First-principles data

| compound | system | theory | remark | isotropic hyperfine parameter a for ²⁷Al [MHz] | axial part b of the aluminum-27 hyperfine interaction (A∥ = A_iso + 2b) [MHz] |
|---|---|---|---|---|---|
| AlN | Nᵢ-Nᵢ associate, charge -1, spin 1/2, about C1 symmetry, nucleus: Al with 5 N at 1.93 to 2.04 Å, 2.04 Å from the atom with the most spin | r²SCAN on HSE06 geometries | the isotropic part lacks core polarization | -4.88 | 3.59 |